Be₈Se₇O (space group P3m1, #156) by PET-OMAD-S (machine-learned potential) => shear modulus (Hill average) 58.47 GPa, Young's modulus (Hill average) 143.0 GPa, highest zone-centre vibration of the computed cell 616.3 cm⁻¹, energy of mixing from BeO and BeSe in the P63mc structure 127.2 meV/atom, Poisson's ratio (Hill average) 0.223, longitudinal speed of sound in a polycrystal 6.162 km/s
SrZrP₂O₈ (space group C2/m, #12) by MACE-MPA-0+D3(BJ) (machine-learned potential) => shear modulus (Hill average) 38.26 GPa, Young's modulus (Hill average) 94.44 GPa, Poisson's ratio (Hill average) 0.234, longitudinal speed of sound in a polycrystal 5.529 km/s, transverse speed of sound in a polycrystal 3.258 km/s, elastic Debye temperature 444.3 K
ordered SnS₀.₁₂₅Se₀.₇₅Te₀.₁₂₅ (space group Cmmm, #65) by PET-OMAD-S (machine-learned potential) => shear modulus (Hill average) 22.49 GPa, Young's modulus (Hill average) 59.01 GPa, Poisson's ratio (Hill average) 0.312, longitudinal speed of sound in a polycrystal 3.644 km/s, transverse speed of sound in a polycrystal 1.905 km/s, elastic Debye temperature 212.8 K
niobium nickel silicide NbNiSi (space group I4/mmm, #139) by MACE-MPA-0 (machine-learned potential) => shear modulus (Hill average) 91.00 GPa, Young's modulus (Hill average) 238.3 GPa, elastic constant C11 274.9 GPa, elastic constant C12 172.5 GPa, elastic constant C13 158.1 GPa, elastic constant C33 357.4 GPa
ordered Cd₀.₂₅Hg₀.₅Zn₀.₂₅S (space group Amm2, #38) by Stillinger-Weber (force field) => shear modulus (Hill average) 27.25 GPa, Young's modulus (Hill average) 71.98 GPa, highest zone-centre vibration of the computed cell 417.0 cm⁻¹, Poisson's ratio (Hill average) 0.321, longitudinal speed of sound in a polycrystal 4.078 km/s, transverse speed of sound in a polycrystal 2.096 km/s
YOs₂GeAs (space group I4mm, #107) by MACE-MPA-0 (machine-learned potential) => shear modulus (Hill average) 54.96 GPa, Young's modulus (Hill average) 146.2 GPa, elastic constant C11 224.8 GPa, elastic constant C12 74.25 GPa, elastic constant C13 117.7 GPa, elastic constant C33 226.4 GPa
potassium yttrium indium chloride KYIn₂Cl₆ (space group R3, #146) by PET-OMAD-S (machine-learned potential) => shear modulus (Hill average) 4.13 GPa, Young's modulus (Hill average) 11.39 GPa, elastic constant C11 25.05 GPa, elastic constant C12 20.49 GPa, elastic constant C13 11.78 GPa, elastic constant C33 15.65 GPa
CaBeF4 (space group I41/a) by DFT (PBEsol) => shear modulus (Hill average) 42.42 GPa, Young's modulus (Hill average) 110.0 GPa, elastic constant C11 151.0 GPa, elastic constant C12 69.08 GPa, elastic constant C13 60.98 GPa
ordered AlSn₀.₅Ge₀.₅Se₁.₅S₀.₅ (space group Cm, #8) by PET-MAD-S 1.6 (machine-learned potential) => shear modulus (Hill average) 19.79 GPa, Young's modulus (Hill average) 49.45 GPa, highest zone-centre vibration of the computed cell 453.0 cm⁻¹, Poisson's ratio (Hill average) 0.249, longitudinal speed of sound in a polycrystal 3.689 km/s, transverse speed of sound in a polycrystal 2.131 km/s
Ag2CdSiS2Se2 (space group Fmm2) by PET-OMat-S (machine-learned potential) => shear modulus (Hill average) 16.70 GPa, Young's modulus (Hill average) 45.17 GPa, Poisson's ratio (Hill average) 0.352, longitudinal speed of sound in a polycrystal 3.875 km/s, transverse speed of sound in a polycrystal 1.849 km/s, elastic Debye temperature 213.0 K
CsInI2 (space group R-3m) by PET-MAD-S 1.6 (machine-learned potential) => shear modulus (Hill average) 5.18 GPa, Young's modulus (Hill average) 13.37 GPa, elastic constant C11 16.67 GPa, elastic constant C12 5.45 GPa, elastic constant C13 9.09 GPa, elastic constant C33 15.30 GPa
barium strontium tantalum selenide Ba₃SrTa₂Se₉ (space group P3̄m1, #164) by MACE-MPA-0 (machine-learned potential) => shear modulus (Hill average) 15.18 GPa, Young's modulus (Hill average) 39.43 GPa, elastic constant C11 58.51 GPa, elastic constant C12 27.12 GPa, elastic constant C13 20.18 GPa, elastic constant C33 46.09 GPa
titanium zinc boride Ti₃ZnB₄ (space group Pmmm, #47) by PET-OMAD-S (machine-learned potential) => shear modulus (Hill average) 157.9 GPa, Young's modulus (Hill average) 369.3 GPa, Poisson's ratio (Hill average) 0.169, longitudinal speed of sound in a polycrystal 8.679 km/s, transverse speed of sound in a polycrystal 5.476 km/s, elastic Debye temperature 834.4 K
Al₂Ga₃N₄P (space group Imm2, #44) by HSE06 hybrid DFT => shear modulus (Hill average) 97.42 GPa, Young's modulus (Hill average) 244.5 GPa, highest zone-centre vibration of the computed cell 738.7 cm⁻¹, energy of mixing from Al5N4P and Ga5N4P in the Imm2 structure 6.399 meV/atom, Poisson's ratio (Hill average) 0.255, Vickers hardness (empirical estimate) 14.71 GPa
ordered Rb₀.₅K₀.₅LiSe (space group P4mm, #99) by GAM => shear modulus (Hill average) 12.67 GPa, Young's modulus (Hill average) 31.52 GPa, elastic constant C11 40.35 GPa, elastic constant C12 11.81 GPa, elastic constant C13 13.23 GPa
Li₃H₂F (space group P3̄m1, #164) by PET-MAD-S 1.6 (machine-learned potential) => shear modulus (Hill average) 45.54 GPa, Young's modulus (Hill average) 103.3 GPa, elastic constant C11 114.1 GPa, elastic constant C12 17.39 GPa, elastic constant C13 9.25 GPa, elastic constant C33 122.8 GPa